DFT results

| Formula | System | Method | Remark | Result |
|---|---|---|---|---|
| amorphous In-Ga oxide (In:Ga = 1:2) | Ga atom (neighbours O at 1.85, 1.90, 2.04, 2.30 and 2.32 Å; H at 1.62 Å; nearest metal In at 2.96 Å; 1.62 Å from the defect) at interstitial H (charge -1; as H on metal; nearest metals Ga at 1.6 Å, In at 2.1 Å, Ga at 2.8 Å, Ga at 2.8 Å and Ga at 2.8 Å) | HSE06 on r2SCAN geometries | such values missed their lab check; a learned potential made the glass; usually not the lowest form at this charge | quadrupole interaction constant C_Q of the ⁷¹Ga nucleus -32.9 MHz; quadrupolar asymmetry 0.66 |
| a-Ga2O3 | Ga atom (bonded to 6 O at 1.95 to 2.13 Å), non-defective cell, melt-quench realization 8 | r2SCAN with semicore states | such values missed their lab check; a learned potential made the glass | quadrupole interaction constant C_Q of the ⁷¹Ga nucleus 16.5 MHz |
| amorphous Ga-Zn oxide (Ga:Zn = 5:1) | Ga atom (bonded to 4 O; 2.40 Å from the defect) at an O vacancy holding two H (charge +2; as one H on metal and a hydroxyl; the missing O was bonded to 3 Ga; nearest metals Ga at 1.8 Å, Ga at 2.0 Å, Ga at 2.2 Å, Ga at 3.1 Å and Zn at 3.6 Å) | LAK on r2SCAN geometries | such values missed their lab check; a learned potential made the glass; the sign means little, as η is near 1 | quadrupole interaction constant C_Q of the ⁷¹Ga nucleus 12.3 MHz |
| gallium zinc oxide (amorphous, 1 Ga per 1 Zn) | Ga atom (bonded to 4 O; 3.80 Å from the defect) at interstitial H (charge -1; as a hydroxyl; nearest metals Zn at 2.2 Å, Zn at 2.5 Å, Ga at 2.7 Å, Ga at 2.8 Å and Ga at 3.0 Å) | LAK on r2SCAN geometries | such values missed their lab check; a learned potential made the glass; metals trap two of the electrons | quadrupole interaction constant C_Q of the ⁷¹Ga nucleus 22.2 MHz |